compound; space group; case; theory; remark; result
hexagonal titanium diboride (TiB2); P6/mmm; Ag_Ti; DFT (r2SCAN); -; "q_Bader(Ag) 0.31 e; atomic magnetic moment of silver 0.0 Bohr magnetons; Ω_rel 5.3 Å³; minimum Ag-B distance 2.43 Å; minimum Ag-Ti distance 3.02 Å"
monoclinic IGZO (InGaZnO4); P2/m; Si_Ga-F_i, Ga and Zn ordered in rows, charge +1, spin 1/2, about C1 symmetry, nucleus: F with 1 Ga at 1.84 Å and 1 Zn at 1.95 Å, part of the defect, 2.29 Å from the atom with the most spin; hybrid DFT (HSE06); "a lower, rearranged state exists; in a test radical the isotropic part was over 25% off the all-electron value"; "a_iso(¹⁹F) 115 MHz; ¹⁹F dipolar hyperfine coupling T (A∥ = A_iso + 2T) 69.1 MHz"